First-principles data

| Compound | Symmetry | Case | Method | Remark | Result |
|---|---|---|---|---|---|
| CaTe3O8 | C2/c | Te vacancy, site 8f at 0.22 0.09 0.86 | r2SCAN with HSE06 band edges | further charges may be stable | (−3/−4) transition level above the valence band 1.82 eV; (−3/−4) transition level below the conduction band 1.87 eV |
| Ag₄CdSi₂S₇ | #9 | Li(Cd) center | r2SCAN with HSE06 band edges | - | (0/−1) acceptor level above the valence band 0.18 eV; (0/−1) acceptor level below the conduction band 2.20 eV |
| Rb₂Hg₃S₄ | #72 | Sᵢ center | hybrid DFT (HSE06) | - | (+2/0) transition level above the valence band 0.92 eV; (+2/0) transition level below the conduction band 1.80 eV; (0/−2) transition level above the valence band 2.58 eV; (0/−2) transition level below the conduction band 0.15 eV |
| MgTi₂O₂(PO₄)₂ | #14 | V(Ti) center | hybrid DFT (HSE06) | - | (−1/−2) double acceptor level above the valence band 2.55 eV; (−1/−2) double acceptor level below the conduction band 2.52 eV; (−2/−4) transition level above the valence band 3.07 eV; (−2/−4) transition level below the conduction band 1.99 eV |
| Wadsley–Roth Nb₉O₂₁(PO₄) | #82 | V(O) center, site 8g at 0.18 0.78 0.02 | hybrid DFT (HSE06) | further charges may be stable; By its imaginary polar vibration the perfect crystal would distort at 0 K, and these numbers are for the undistorted form | (+2/+1) double donor level above the valence band 3.69 eV; (+2/+1) double donor level below the conduction band 0.00 eV; (+1/0) donor level above the valence band 3.69 eV; (+1/0) donor level below the conduction band 0.00 eV |
| Zn2SnO4 | Cmmm | Zn vacancy | hybrid DFT (HSE06) | further charges may be stable | (+2/+1) double donor level above the valence band 0.21 eV; (+2/+1) double donor level below the conduction band 2.27 eV; (+1/−1) transition level above the valence band 0.62 eV; (+1/−1) transition level below the conduction band 1.87 eV; (−1/−2) double acceptor level above the valence band 0.88 eV; (−1/−2) double acceptor level below the conduction band 1.61 eV |
| MgHgO₂ | #166 | La(Hg) center | r2SCAN with HSE06 band edges | further charges may be stable | (+2/+1) double donor level above the valence band 0.23 eV; (+2/+1) double donor level below the conduction band 2.98 eV |
| rhombohedral BaTiO₃ | #160 | Ru(Ti) center | r2SCAN with HSE06 band edges | - | (+1/0) donor level above the valence band 2.19 eV; (+1/0) donor level below the conduction band 1.77 eV; (0/−1) acceptor level above the valence band 2.48 eV; (0/−1) acceptor level below the conduction band 1.48 eV; (−1/−2) double acceptor level above the valence band 2.65 eV; (−1/−2) double acceptor level below the conduction band 1.31 eV |
| CaSe₂O₅ | #61 | Oᵢ center | r2SCAN with HSE06 band edges | - | (+1/0) donor level above the valence band 0.99 eV; (+1/0) donor level below the conduction band 3.92 eV; (−1/−2) double acceptor level above the valence band 2.48 eV; (−1/−2) double acceptor level below the conduction band 2.42 eV |
| Ca3VN3 | Cmcm | Si on N's site, site 8g at 0.19 0.62 0.25 | hybrid DFT (HSE06) | - | (+1/0) donor level above the valence band 0.24 eV; (+1/0) donor level below the conduction band 1.65 eV; (0/−1) acceptor level above the valence band 1.09 eV; (0/−1) acceptor level below the conduction band 0.80 eV |
| Zn2GeSiN4 | I-4 | N vacancy | hybrid DFT (HSE06) | further charges may be stable | (+3/+1) transition level above the valence band 0.57 eV; (+3/+1) transition level below the conduction band 3.44 eV; (+1/0) donor level above the valence band 3.13 eV; (+1/0) donor level below the conduction band 0.87 eV; (0/−1) acceptor level above the valence band 3.53 eV; (0/−1) acceptor level below the conduction band 0.48 eV |
| alpha-PbO2-type SnO2 | Pbcn | S on O's site | r2SCAN with HSE06 band edges | further charges may be stable | (+4/+2) transition level above the valence band 1.24 eV; (+4/+2) transition level below the conduction band 1.89 eV; (+2/0) transition level above the valence band 1.94 eV; (+2/0) transition level below the conduction band 1.19 eV |